{"compound": "ordered Hf0.5Zr0.5O2", "space_group": "P2_1/c", "system": "(12-1)-oriented surface, against: InP", "method": "band alignment (HSE06, as a correction to r²SCAN)", "barrier for electrons from InP by HSE06 [eV]": 1.51, "barrier for holes from InP by HSE06 [eV]": 2.63, "limiting barrier from InP by HSE06 at the most stable face [eV]": 1.51}
{"compound": "ThHfO4", "space_group": "C2/c", "system": "(010) surface, against: InP", "method": "band alignment (HSE06, as a correction to r²SCAN)", "remark": "about 0.9 eV more on a face of like energy", "barrier for electrons from InP by HSE06 [eV]": 2.32}
{"compound": "BaLa6O4(PO4)4", "space_group": "P-1", "system": "(-211)-oriented surface, against: InP", "method": "band alignment (HSE06, as a correction to r²SCAN)", "barrier for electrons from InP by HSE06 [eV]": 3.45, "barrier for holes from InP by HSE06 [eV]": 1.85, "limiting barrier from InP by HSE06 at the most stable face [eV]": 1.85}
{"compound": "lutetium hafnate", "space_group": "Ama2", "system": "(110)-oriented surface, against: InP", "method": "band alignment (HSE06, as a correction to r²SCAN)", "barrier for electrons from InP by HSE06 [eV]": 2.05, "barrier for holes from InP by HSE06 [eV]": 1.89, "limiting barrier from InP by HSE06 at the most stable face [eV]": 1.89}
{"compound": "Li6ZnO4", "space_group": "Cmcm", "system": "(110) surface, against: InP", "method": "band alignment (HSE06, as a correction to r²SCAN)", "remark": "from the mean of two faces 0.7 eV apart", "barrier for electrons from InP by HSE06 [eV]": 4.13, "barrier for holes from InP by HSE06 [eV]": -0.44, "limiting barrier from InP by HSE06 [eV]": -0.44}
{"compound": "LaTaO4", "space_group": "P2/c", "system": "(010) surface", "method": "band alignment (HSE06, as a correction to r²SCAN)", "barrier for electrons from InP by HSE06 [eV]": 1.83, "barrier for holes from InP by HSE06 [eV]": 2.35, "limiting barrier from InP by HSE06 at the most stable face [eV]": 1.83}
{"compound": "LuAP (lutetium orthoaluminate)", "system": "(100)-oriented surface, against: InP", "method": "band alignment (HSE06, as a correction to r²SCAN)", "remark": "about 0.6 eV more on a face of like energy", "barrier for electrons from InP by HSE06 [eV]": 4.16}